compound; space group; case; method; remark; surface energy [J/m²]
(111)-oriented NiHfGe surface; F-43m, #216; spin polarization neglected; r²SCAN; -; 2.15
Sr2Sn; Pnma; (111) surface; r²SCAN+rVV10; -; 0.69
(111)-oriented Co2Fe6Mn surface; C2/m, #12; -; r²SCAN; -; 2.45
(100)-oriented Be2HgTe3 surface; Imm2, #44; -; r²SCAN; -; 0.31
(331)-oriented half-Heusler NiTiSi surface; -; spin polarization neglected; r²SCAN; may be polar; 2.59
(111)-oriented Pd2Y2O7 surface; Fd-3m, #227; -; r²SCAN; may be polar; 1.60
(0001)-oriented SnNaN surface; P6_3mc, #186; -; r²SCAN+rVV10; may be polar; 1.06
(10-3)-oriented Pt5AsSe3 surface; Pc, #7; -; r²SCAN; -; 0.81
(110)-oriented SOF2 surface; P2_1, #4; -; r²SCAN+rVV10; may be polar; 0.27
Co4Rh2O9; P-3c1; (0001) surface, no spin; r²SCAN; -; 1.57
(131)-oriented Hg3Te2I2 surface; Cmm2, #35; -; r²SCAN+rVV10; -; 0.31
(11-20)-oriented GaGeSe surface; P6_3mc, #186; -; r²SCAN+D4; -; 0.84